Calculated properties

At the r2SCAN level, Fe2AlGe (No. 139) shows a volume of 12.5 Å³/atom.